According to PBEsol, BeMg3O4 (P3m1) has a V/N of 10.7 Å³ per atom.